{"formula": "Si3N4/Al0.25Ga0.75N (polar faces)", "case": "N atom (bonded to 3 Si at 1.70 to 2.04 Å; 2.0 Å from the defect's centre; 1.8 Å into the amorphous Si3N4 from the interface at the N face (000-1) of Al0.25Ga0.75N) at a Si dangling bond (backed by three N) (charge -1; 1.0 Å into the amorphous Si3N4 from the interface at the N face (000-1) of Al0.25Ga0.75N) in a stack", "xc": "PBEsol ΔSCF on HSE06 geometries", "remark": "atoms' shifts narrowly missed their lab check; one small model of the interface", "ΔEB(N 1s) relative to the same atom in the defect-free system [eV]": -1.19, "initial-state term of ΔEB(N 1s) relative to the same atom in the defect-free model [eV]": -0.94, "ΔEB^final(N 1s), screening term only, vs. the same atom without the defect [eV]": -0.25}
{"formula": "R3m-phase InGaZnO4 doped on the Ga site at Ce/(Ce + Ga) = 25 at.% (3.1×10²¹ Ce atoms/cm³)", "case": "crystalline, separate Ga and Zn layers, periodic dopants (q = 0), undoped r2SCAN cell, w/o SOC", "xc": "HSE06 on r2SCAN geometries", "remark": "not checked against measurements; the conduction band edge is ill-defined", "energy shift upon doping of the lowest majority-spin level of the split conduction band minimum [eV]": -0.573, "spectral weight of the lowest CBM-derived majority-spin level [%]": 40, "doping-induced shift of the second-lowest sublevel of the split conduction band edge (majority spin) [eV]": 0.820, "spectral weight of the second-lowest level into which the conduction band edge splits (majority spin) [%]": 45}